Calculated properties

| Formula | Space group | Functional | V/N [Å^3/atom] |
|---|---|---|---|
| Ag2MgSnSe4 | I-42m | DFT-r2SCAN | 27.4 |